Simulation summary

HfS2, isolated sheet, both in-plane lattice constants changed by +1.5% / PBEsol / softest optical mode frequency at q = 0 (negative if unstable) 146.2 cm-1
YNbO4 (space group P21/c) / PBE (remark: doubtful: the differences between the cells may be largely numerical noise or rounding) / directional harmonic mean hole mass ⟨1/m_h*⟩⁻¹ 4.787 m_0